Simulation summary

N2 Nb1 Ta1 in P-6m2, fluorine dopant on a nitrogen site (next to 6 Nb), dopant: F, 6.25% / PBEsol / lattice parameter along the a axis: 2.932 angstrom / cell length c: 11.55 angstrom / mean dopant–neighbour distance over the 6 closest atoms: 2.291 angstrom / relative change in mean atomic volume: 0.979 %
TaN in P-3m1 / PBEsol / lattice parameter along the a axis: 2.892 angstrom / cell length c: 5.866 angstrom
(110)-oriented β-Mg2P2O7 surface, thickness t = 5.0 Å / PBEsol / specific surface energy: 0.64 J m-2
Al1 Ga2 N6 Sc3 in C2/m / r2SCAN0 (remark: doubtful: it includes the strain energy of another functional's geometry) / ΔE_mix vs. R-3m ScGaN2 and R-3m ScAlN2: 3.585 meV/atom
LuScSbBi in R3m, (11-20) surface, 8.6 Å film / PBE / density of states N(E) averaged over approximately E_F ± 0.2 eV: 0.297 states/eV per atom
V2TaAsS6 in Cm, sheet, 1 layer / PBE+D3(BJ) / formation energy: -0.72 eV per atom
ε-AuSn2, gallium dopant on a tin site (site 1 of 2), 1 of 16 replaced / PBE (remark: doubtful: the average over energy may be far from the value at the Fermi level itself, and can even change the other way) / density of states N(E) averaged over approximately E_F ± 0.4 eV: 0.346 states/eV per atom
Br1 O1 Ti1 in Pmmn, freestanding sheet, 1-layer / rev-vdW-DF2 (remark: doubtful) / cleaving energy: 0.23 J m-2
Ti2CSi in Imm2, (100) surface, 7.3 Å film / PBEsol / calculated E_gap: 0.00 eV
6R-TaS2 in R3m, freestanding sheet, 2 monolayers / PBE / density of states N(E) averaged over approximately E_F ± 0.2 eV: 0.562 states/eV per atom
(100)-oriented Br1 H1 Sr1 surface in P4/nmm, thickness t = 10.5 Å / PBEsol / VBM depth below vacuum: 5.07 eV
Cu1 Ga1 S1 Te1 in I212121, chlorine dopant on a sulfur site, 1 of 8 replaced / PBE / lattice parameter along the a axis: 5.813 angstrom / b lattice parameter: 5.867 angstrom / cell length c: 11.46 angstrom / mean dopant–neighbour distance over the 4 closest atoms: 2.893 angstrom / relative change in mean atomic volume: 3.528 %
beta-Si3N4 in P63/m, (0001) surface, 5.8 Å film / HSE06@PBE / VBM depth below vacuum: 7.07 eV
Pt1 Te1 in R-3m, freestanding sheet, 2 monolayers / PBE+D3(BJ) / WF: 4.58 eV
NbAsO5 in P4/nmm / PBE / ε(0): 14.2
Ag2 Al1 Ga1 O4 in P-3m1 / PBE / elastic constant C33: 411.7 GPa / elastic constant C44: 18.23 GPa / isotropic Poisson ratio (VRH): 0.338